At the PBEsol+SOC level, cubic NbMo3 [Fm-3m] shows a volume of 15.9 Å³ per atom. At the r2SCAN meta-GGA level, orthorhombic ordered Ga0.25Al0.75P0.5As0.5 [Pmm2] shows a volume of 21.6 Å³ per atom. According to r2SCAN-L, trigonal LaY2NC2 [P-3m1] (+1% biaxial strain parallel to (0001)) has a volume of 17.2 Å³ per atom. According to HSE06 hybrid DFT, monoclinic ordered Sr0.5Ca0.5YAu2Zn2 [C2/m] (+1.2% biaxial strain parallel to (001)) has a volume of 23.0 Å³ per atom.